Computed values

We ran DFT-r2SCAN on the (101) surface of BaRhCd in Pnma and found that its work function Φ is 2.24 eV.

We ran DFT-HSE06 on NaB₃H₈ in Pmn2₁ and found that its theoretical min. direct gap is 7.05 eV.

When SnP₂Se₃S₃ in R3 is calculated with r2SCAN+rVV10, the calculated density is 3.87 g/cm^3, the ΔE vs. competing phases is 8 meV/atom and the E_coh is 3.39 eV/atom.

We ran DFT-r2SCAN on zinc-blende ZnS and found that its Debye average elastic wave velocity (v_m) is 3.27 km s⁻¹, its highest acoustic velocity v_max over all propagation directions is 5.97 km s⁻¹, its lowest elastic wave velocity along any direction is 2.29 km s⁻¹, its polycrystalline acoustic impedance is 22.9 MRayl and its Cahill's glass limit of the phonon thermal conductivity at 300 K is 0.79 W/(m K).

We ran G0W0 from r2SCAN on NbZrO₄ in C2/m and found that its electron energy at the onset of rapid impact ionization from G0W0 is 7.32 eV, its theoretical G0W0 band gap used for the impact ionization rates is 1.68 eV and its G0W0 quasiparticle lifetime of electrons 15 eV above the conduction band minimum is 0.98 fs.

When the Al₃Ta₂Hf₂ (20-21) surface in P6/mmm is calculated with DFT-r2SCAN, the specific surface energy is 2.26 J m-2.

We ran r2SCAN+rVV10, from the Fermi surface on Cu₂Mg in Cmcm and found that its mean plasma energy ħω_p is 7.77 eV.

We ran Meep, on r2SCAN+U with the gap of HSE06 on V₃Sr₂O₈ in C2/m and found that its extinction ratio of the wire grid at 365 nm is 3.4 dB and its pass-axis transmittance of the wire grid at 365 nm is 86 %.

We ran DFT-r2SCAN on B2 BeCo and found that its largest site-resolved magnetic moment is 0.52 Bohr magnetons, its magnetic polarization J is 0.31 T, its magnitude of the spin polarization at the Fermi level is 64 % and its energy by which FM order is favored over the best competing order is 13 meV per magnetic atom.

We ran r2SCAN+rVV10 on In₂ZnTe₄ in P2/m and found that its calculated density is 5.83 g/cm^3, its ΔE vs. competing phases is 49 meV/atom and its E_coh is 2.85 eV/atom. Experiment gives In2ZnTe4 (defect chalcopyrite, I-4) a density of 5.83 g/cm³.

When LTT CoLa₂O₄ is calculated with DFT-r2SCAN, the calculated density is 6.89 g/cm^3, the ΔE vs. competing phases is 28 meV/atom and the E_coh is 6.37 eV/atom.

We ran DFT-r2SCAN on 2H-SnS₂ and found that its ε_elec from r2SCAN is 7.11. Experimentally, it has an electronic permittivity of 5.7 (along c, infrared reflectivity).

When PdP₄ in P2₁/c is calculated with DFT-r2SCAN, the lowest principal value of ρ_e-ph at 300 K from r2SCAN with any correction for spin-orbit interaction is 56.72 μΩ·cm.

When defect chalcopyrite Ga₂ZnS₄ (temperature: 300) is calculated with DFT-PBEsol, the phonon contribution to the thermal conductivity along c at 300 K (Peierls–Boltzmann equation, GGA-PBEsol) is 15.60 W/(m K).

We ran DFT-r2SCAN on CaPd8 in I4/mmm and found that its calculated density is 10.38 g/cm^3, its ΔE vs. competing phases is 35 meV/atom, its E_coh is 4.09 eV/atom and its total DOS at the Fermi energy is 1.26 per eV per atom.

When ScHf2Sb in Cmcm is calculated with DFT-r2SCAN, the ΔE_f is -0.36 eV/atom.

We ran r2SCAN+rVV10 on Ge₃Te₄ in R-3m and found that its magnetic moment per atom is 0.00 Bohr magnetons per atom.

We ran r2SCAN+rVV10 on Cd3BeTe4 in I-42m and found that its ΔE_f is -0.49 eV/atom.

When In₂SrN₂ in R-3m is calculated with DFT-HSE06, the theoretical band gap is 1.07 eV.

We ran DFT-r2SCAN on Y₂CO in R-3m and found that its calculated density is 5.57 g/cm^3, its ΔE vs. competing phases is 8 meV/atom and its E_coh is 6.62 eV/atom.

We ran r2SCAN+rVV10 on Au₂SiF₈ in P-1 and found that its calculated density is 6.66 g/cm^3, its ΔE vs. competing phases is 52 meV/atom and its E_coh is 3.84 eV/atom.

When Mg2CdZnS4 in I-42m is calculated with Boltzmann equation in r2SCAN, the coherence fraction κ_C/(κ_P + κ_C) at 300 K from r2SCAN BTE calculations is 1.32 %, the κ_L,max/κ_L,min at 300 K (r2SCAN, BTE) is 1.35, the smallest principal value of the lattice thermal conductivity tensor at 300 K calculated with the r²SCAN functional is 8.10 W/(m K), the mean relative phonon linewidth at 300 K (BTE, r2SCAN) is 1.16 % and the r2SCAN BTE lattice thermal conductivity at 300 K, averaged over x, y and z is 9.93 W/(m K).

We ran r2SCAN+rVV10 on Ca₂P₂Se₆ in R-3 and found that its ΔE_f is -1.02 eV/atom.

When In₂CuY in I4/mmm is calculated with r2SCAN+rVV10, the shear modulus is 46 GPa and the E-modulus is 115 GPa.

We ran DFT-r2SCAN on the NdNaBr₄ (11-1) surface in P-1 and found that its specific surface energy is 0.14 J m-2.

When CuZnGaSe3 in Cm is calculated with HSE06 with spin-orbit coupling where it matters, at 300 K, the m*_DOS,e (HSE06) is 0.12 m_e.

When Zn₂CuMo in P4/mmm is calculated with DFT-r2SCAN, the ΔE_f is 0.06 eV/atom.

When beta-AuSe (temperature: 300, mass of: Se, mass: 197.0) is calculated with Boltzmann equation in r2SCAN+rVV10, with Se's mass set to 197 (remark: without scattering by electrons), the phonon thermal conductivity along the b axis at T = 300 K from r²SCAN Boltzmann transport calculations with the mass of one atomic species modified is 9.93 W/(m K) and the κ_ph ∥ c (300 K, phonon BTE, DFT-r2SCAN, modified mass for one element) is 4.44 W/(m K).

We ran r2SCAN+rVV10 on the (010) surface of Ag2HgSI2 in Cmc21 (remark: perhaps lowered by a distortion) and found that its specific surface energy is 0.26 J m-2.

We ran G0W0 with spin-orbit coupling on Mg6Se5S in C2/m and found that its theoretical band gap is 3.53 eV.

We ran DFT-HSE06 on SiBr₂Cl in C2/m and found that its ΔE_f is -1.00 eV/atom.

We ran DFT-r2SCAN on Rh₇Zr₄Ge₆ in Im-3m and found that its λ × mean-squared phonon energy from r2SCAN (SOC correction included, if any) is 129 meV² and its logarithmic average phonon frequency ω_log is 17.0 meV.